{"compound": "Si (silicon)", "system": "Pt–C complex (Pt_Si–C_Si), charge -1, spin 1/2, about Cs symmetry, nucleus: Pt with 1 C at 2.19 Å and 3 Si at 2.34 to 2.40 Å, part of the defect and with the most spin", "method": "PBEsol on HSE06 geometries", "remark": "transition-metal guests' couplings missed their lab check; the orbital term is left out, and may be large", "¹⁹⁵Pt dipolar hyperfine constant A_dip (A∥ = A_iso + 2A_dip) [MHz]": 144}
{"compound": "wurtzite GaN", "space_group": "P63mc", "system": "Pt on Ga's site, charge 0, spin 3/2, about C3v symmetry, nucleus: Pt with 4 N at 2.09 to 2.10 Å, part of the defect and with the most spin", "method": "DD-PBE0 on HSE06 geometries", "remark": "transition-metal guests' couplings missed their lab check; the orbital term is left out, and may be large", "¹⁹⁵Pt dipolar hyperfine constant A_dip (A∥ = A_iso + 2A_dip) [MHz]": 2.29}
{"compound": "quartz (silicon dioxide)", "space_group": "P3221, no. 154", "system": "interstitial Pt (Pt_i), charge +1, spin 1/2, about C2 symmetry, nucleus: Pt with 2 O at 2.05 Å, part of the defect and with the most spin", "method": "PBEsol on HSE06 geometries", "remark": "transition-metal guests' couplings missed their lab check; the orbital term is left out, and may be large", "¹⁹⁵Pt dipolar hyperfine constant A_dip (A∥ = A_iso + 2A_dip) [MHz]": 251}